optB88-vdW gives MgHfSiO5 [Cc] (remark: doubtful: it includes the strain energy of another functional's geometry) an E_form of -3.33 eV atom⁻¹.

PBEsol predicts that ordered BeZnSe1.5Te0.5 [R3m] has an E_form of -0.57 eV atom⁻¹.

r2SCAN+rVV10 predicts that W2Mo4CoRu3 [Amm2] has an E_form of 0.13 eV atom⁻¹.

r2SCAN+rVV10 gives Ca3Tl3SeS2Cl3 [Cm] an E_form of -1.83 eV atom⁻¹.

optB88-vdW predicts that RbAg2CuS2 [I4/mmm] has an E_form of -0.46 eV atom⁻¹.

PBEsol+SOC predicts that CsRbCaThSe4 [P2/m] (remark: doubtful: it includes the strain energy of another functional's geometry) has an E_form of -1.65 eV atom⁻¹.

BLYP gives LuSc3N4 [P4/mmm] (remark: doubtful: it includes the strain energy of another functional's geometry) an E_form of -2.12 eV atom⁻¹.

rVV10 gives PdSnS3 [C2/m] an E_form of -0.43 eV atom⁻¹.

PBEsol gives ordered NaIn0.5Ga0.5S2 [I-4] an E_form of -0.91 eV atom⁻¹.

r²SCAN predicts that LaZnGe2Si [I4mm] has an E_form of -0.37 eV atom⁻¹.

r2SCAN+D3(BJ) predicts that MgLaAg2Hg2 [P-3m1] has an E_form of -0.31 eV atom⁻¹.

HSE06 predicts that Fe3PtB2 [Fmm2] has an E_form of -0.17 eV atom⁻¹.